Simulation summary

We ran PET-OMat-S (machine-learned potential) on Ge2S8SiSn (space group C2, #5) and found that its polycrystalline shear wave velocity is 2.131 km/s and its elastic-constant Debye temperature TD is 237.2 K.
We ran PET-OMAD-S (machine-learned potential) on TaNb2V3N6 (space group Amm2) and found that its polycrystalline shear wave velocity is 4.532 km/s and its elastic-constant Debye temperature TD is 709.1 K.